the study of adsorption in HSE06+D4 (starting from r²SCAN's structures) gives the TiGeTe(0 0 1) surface [P4/nmm] a ΔE_ads of Cl (HSE06-D4) of 0.38 eV.